w-aluminium nitride, S_N–V_N pair by r²SCAN (remark: S_N–v_N(+4) may not be converged) -> pair binding energy (positive if bound) for S_N^+1 + V_N^+3 -> (S_N-V_N)^+4 -1.23 eV
polar orthorhombic hafnium(IV) oxide [Pca2_1], Si_Hf–O_i pair by HSE06 (remark: the host may rearrange around O_i(+2)) -> pair binding energy (positive if bound) for Fermi level at the host's own trapped hole's level 0.71 eV
β-Si3N4 [P63/m], C on Si's site next to Ge on Si's site by PBE0 (remark: the host may rearrange around C_Si–Ge_Si(-4); some electrons of C_Si–Ge_Si(-4) may be the host's own; C_Si–Ge_Si(-4) may not be converged) -> pair binding energy (positive if bound) for C_Si^-2 + Ge_Si^-2 -> (C_Si-Ge_Si)^-4 -0.41 eV
2H-tungsten(IV) selenide [P6_3/mmc], Cl_Se–N_Se pair by HSE06 -> pair binding energy (positive if bound) for EF at the VBM 0.38 eV, pair binding energy (positive if bound) for EF at midgap 0.74 eV, pair binding energy (positive if bound) for EF at the CBM 0.54 eV, pair binding energy (positive if bound) for neutral pair from neutral constituents 1.64 eV
MgO [Fm-3m], Al on Mg's site next to N on O's site by PBE0 -> pair binding energy (positive if bound) for Al_Mg^+1 + N_O^+1 -> (Al_Mg-N_O)^+2 -0.33 eV, pair binding energy (positive if bound) for Al_Mg^+1 + N_O^0 -> (Al_Mg-N_O)^+1 0.21 eV, pair binding energy (positive if bound) for Al_Mg^+1 + N_O^-1 -> (Al_Mg-N_O)^0 0.88 eV
m-zirconium(IV) oxide, Sr_Zr–Ti_Zr pair by r²SCAN -> pair binding energy (positive if bound) for Sr_Zr^-2 + Ti_Zr^0 -> (Sr_Zr-Ti_Zr)^-2 0.44 eV, pair binding energy (positive if bound) for Sr_Zr^-2 + Ti_Zr^-1 -> (Sr_Zr-Ti_Zr)^-3 -0.13 eV
4H-carborundum [P6_3mc], Mg_Si–P_Si pair by HSE06 -> pair binding energy (positive if bound) for Mg_Si^0 + P_Si^+1 -> (Mg_Si-P_Si)^+1 0.26 eV, pair binding energy (positive if bound) for Mg_Si^-1 + P_Si^+1 -> (Mg_Si-P_Si)^0 0.64 eV, pair binding energy (positive if bound) for Mg_Si^-2 + P_Si^+1 -> (Mg_Si-P_Si)^-1 1.00 eV
zinc-blende InP [F-43m], P on In's site next to Zn on In's site by HSE06 -> pair binding energy (positive if bound) for P_In^+2 + Zn_In^-1 -> (P_In-Zn_In)^+1 0.57 eV, pair binding energy (positive if bound) for P_In^+1 + Zn_In^-1 -> (P_In-Zn_In)^0 0.34 eV, pair binding energy (positive if bound) for P_In^0 + Zn_In^-1 -> (P_In-Zn_In)^-1 0.08 eV
CuAu-I ordered In0.5Ga0.5As [P-4m2], Te_As–Te_As pair, ordered alloy by HSE06 -> pair binding energy (positive if bound) for Te_As^+1 + Te_As^+1 -> (Te_As-Te_As)^+2 -0.26 eV
anatase TiO2 [I41/amd], vacancy of Ti next to interstitial H by HSE06 (remark: the host may rearrange around v_Ti–H_i(0); the host may rearrange around v_Ti(0)) -> pair binding energy (positive if bound) for neutral pair from neutral constituents 2.52 eV
α-quartz germanium(IV) oxide, F_O–V_Ge pair by HSE06 (remark: F_O–v_Ge(+1) can rearrange into a lower defect; F_O–v_Ge can rearrange into a lower defect; v_Ge can rearrange into a lower defect) -> pair binding energy (positive if bound) for EF at midgap 2.41 eV
zinc-blende ZnSe [F-43m], Cl_Se–In_Zn pair by HSE06 -> pair binding energy (positive if bound) for EF at the VBM -0.58 eV, pair binding energy (positive if bound) for EF at midgap -0.58 eV, pair binding energy (positive if bound) for EF at the CBM 1.01 eV, pair binding energy (positive if bound) for neutral pair from neutral constituents 1.01 eV
alpha-aluminum(III) oxide, Si_Al–Zr_Al pair by r²SCAN -> pair binding energy (positive if bound) for Si_Al^+1 + Zr_Al^+1 -> (Si_Al-Zr_Al)^+2 -0.34 eV, pair binding energy (positive if bound) for Si_Al^+1 + Zr_Al^-1 -> (Si_Al-Zr_Al)^0 2.41 eV, pair binding energy (positive if bound) for Si_Al^-1 + Zr_Al^-1 -> (Si_Al-Zr_Al)^-2 1.72 eV
bixbyite diindium trioxide, Al_In–Ga_In pair by HSE06 -> pair binding energy (positive if bound) for Al_In^+1 + Ga_In^0 -> (Al_In-Ga_In)^+1 0.11 eV, pair binding energy (positive if bound) for Al_In^0 + Ga_In^0 -> (Al_In-Ga_In)^0 -0.14 eV
alpha-quartz silicon(IV) oxide, As_Si–B_Si pair by PBE0 (remark: the host may rearrange around As_Si–B_Si(-2)) -> pair binding energy (positive if bound) for As_Si^-1 + B_Si^-1 -> (As_Si-B_Si)^-2 -0.50 eV
ordered Hf0.5Zr0.5O2 [Pc], Mg_Hf–Sr_Hf pair, ordered alloy by HSE06 -> pair binding energy (positive if bound) for EF at midgap -0.46 eV, pair binding energy (positive if bound) for EF at the CBM -0.46 eV